At the r2SCAN+rVV10 shifted to the HSE06 gap level, Rb3Ho2TmTe6 (space group C2/m) (remark: 4f levels left out) shows a calculated offset of the absorption onset above the band gap of 1.01 eV, an optical absorption edge at 10 μm⁻¹ (direct transitions only) of 3.03 eV, an α at 589 nm (direct transitions only) of 0.00 per μm and an ideal solar conversion efficiency of a 0.5 micron thick PV cell without phonon-assisted absorption of 3.0 %. According to r2SCAN shifted to the HSE06 gap, LiTl2SbO6 (space group R3) has a calculated offset of the absorption onset above the band gap of 0.61 eV, an optical absorption edge at 10 μm⁻¹ (direct transitions only) of 3.14 eV, an α at 589 nm (direct transitions only) of 0.13 per μm and an ideal solar conversion efficiency of a 0.5 micron thick PV cell without phonon-assisted absorption of 11.0 %. At the r2SCAN+rVV10 shifted to the HSE06 gap level, RbLiNpSe3 (space group Cmcm) shows a calculated offset of the absorption onset above the band gap of 0.17 eV, an optical absorption edge at 10 μm⁻¹ (direct transitions only) of 2.72 eV, an α at 589 nm (direct transitions only) of 0.67 per μm and an ideal solar conversion efficiency of a 0.5 micron thick PV cell without phonon-assisted absorption of 19.1 %. At the r2SCAN shifted to the HSE06 gap level, Sr3CaCu4O8 (space group Pmmm) shows a calculated offset of the absorption onset above the band gap of 0.56 eV, an optical absorption edge at 10 μm⁻¹ (direct transitions only) of 2.90 eV, an α at 589 nm (direct transitions only) of 0.00 per μm and an ideal solar conversion efficiency of a 0.5 micron thick PV cell without phonon-assisted absorption of 6.5 %. According to r2SCAN+rVV10 shifted to the HSE06 gap, AuSbO4 (space group Cmmm) has a calculated offset of the absorption onset above the band gap of 0.39 eV, an optical absorption edge at 10 μm⁻¹ (direct transitions only) of 3.85 eV, an α at 589 nm (direct transitions only) of 0.00 per μm and an ideal solar conversion efficiency of a 0.5 micron thick PV cell without phonon-assisted absorption of 4.1 %. At the r2SCAN shifted to the HSE06 gap level, CsPuTeO6 (space group Imma) shows a calculated offset of the absorption onset above the band gap of 0.09 eV, an optical absorption edge at 10 μm⁻¹ (direct transitions only) of 2.76 eV, an α at 589 nm (direct transitions only) of 0.00 per μm and an ideal solar conversion efficiency of a 0.5 micron thick PV cell without phonon-assisted absorption of 15.8 %. At the r2SCAN+rVV10 shifted to the HSE06 gap level, Rb3Ba2NpSe6 (space group C2/m) shows a calculated offset of the absorption onset above the band gap of 0.20 eV, an optical absorption edge at 10 μm⁻¹ (direct transitions only) of 1.87 eV, an α at 589 nm (direct transitions only) of 6.9 per μm and an ideal solar conversion efficiency of a 0.5 micron thick PV cell without phonon-assisted absorption of 27.9 %. According to r2SCAN shifted to the HSE06 gap+SOC, Cd2PAt (space group I-42d) has a calculated offset of the absorption onset above the band gap of 0.12 eV, an optical absorption edge at 10 μm⁻¹ (direct transitions only) of 2.56 eV, an α at 589 nm (direct transitions only) of 6.0 per μm and an ideal solar conversion efficiency of a 0.5 micron thick PV cell without phonon-assisted absorption of 29.3 %. According to r2SCAN+rVV10 shifted to the HSE06 gap, CaSc2I6 (space group P-1) has a calculated offset of the absorption onset above the band gap of 0.04 eV, an optical absorption edge at 10 μm⁻¹ (direct transitions only) of 1.14 eV, an α at 589 nm (direct transitions only) of 15 per μm and an ideal solar conversion efficiency of a 0.5 micron thick PV cell without phonon-assisted absorption of 29.0 %. According to r2SCAN shifted to the HSE06 gap+SOC, Ba2PaScAs4 (space group P2/m) has a calculated offset of the absorption onset above the band gap of 0.24 eV, an optical absorption edge at 10 μm⁻¹ (direct transitions only) of 1.32 eV, an α at 589 nm (direct transitions only) of 33 per μm and an ideal solar conversion efficiency of a 0.5 micron thick PV cell without phonon-assisted absorption of 8.3 %. According to r2SCAN+rVV10 shifted to the HSE06 gap, Rb2CuCl7 (space group I4/mmm) has a calculated offset of the absorption onset above the band gap of 0.00 eV, an optical absorption edge at 10 μm⁻¹ (direct transitions only) of 1.79 eV and an ideal solar conversion efficiency of a 0.5 micron thick PV cell without phonon-assisted absorption of 28.3 %. According to r2SCAN+U shifted to the HSE06 gap, Sr3Cr2O8 (space group P-1) has a calculated offset of the absorption onset above the band gap of 0.14 eV, an optical absorption edge at 10 μm⁻¹ (direct transitions only) of 2.48 eV, an α at 589 nm (direct transitions only) of 0.00 per μm and an ideal solar conversion efficiency of a 0.5 micron thick PV cell without phonon-assisted absorption of 10.5 %. According to r2SCAN+rVV10 shifted to the HSE06 gap, SrYAgSe3 (space group Cmcm) has a calculated offset of the absorption onset above the band gap of 0.34 eV, an optical absorption edge at 10 μm⁻¹ (direct transitions only) of 3.41 eV, an α at 589 nm (direct transitions only) of 0.00 per μm and an ideal solar conversion efficiency of a 0.5 micron thick PV cell without phonon-assisted absorption of 9.7 %. At the r2SCAN shifted to the HSE06 gap level, SrZnBiH (space group P3m1) shows a calculated offset of the absorption onset above the band gap of 0.03 eV, an optical absorption edge at 10 μm⁻¹ (direct transitions only) of 1.92 eV, an α at 589 nm (direct transitions only) of 15 per μm and an ideal solar conversion efficiency of a 0.5 micron thick PV cell without phonon-assisted absorption of 31.6 %. At the r2SCAN shifted to the HSE06 gap level, La2TcO5 (space group I4/m) shows a calculated offset of the absorption onset above the band gap of 0.02 eV, an optical absorption edge at 10 μm⁻¹ (direct transitions only) of 3.31 eV, an α at 589 nm (direct transitions only) of 2.6 per μm and an ideal solar conversion efficiency of a 0.5 micron thick PV cell without phonon-assisted absorption of 19.7 %. According to r2SCAN+rVV10 shifted to the HSE06 gap, CuInZrTe3 (space group P21/m) has a calculated offset of the absorption onset above the band gap of 0.26 eV, an optical absorption edge at 10 μm⁻¹ (direct transitions only) of 0.83 eV, an α at 589 nm (direct transitions only) of 45 per μm and an ideal solar conversion efficiency of a 0.5 micron thick PV cell without phonon-assisted absorption of 1.9 %.